[r2SCAN] Ti4CuHg3 [I4/mmm]: magnetic moment per atom = 0.5 Bohr magnetons per atom
[PBEsol+SOC] LaMn2AlGaGe [P4mm]: magnetic moment per atom = 0.2 Bohr magnetons per atom
[rVV10] TiMnTe4 [P-3m1], pressurized to 0.5 GPa: magnetic moment per atom = 0.5 Bohr magnetons per atom
[optB86b-vdW] Sc3Rh3Fe2CoCd3 [Imm2]: magnetic moment per atom = 0.3 Bohr magnetons per atom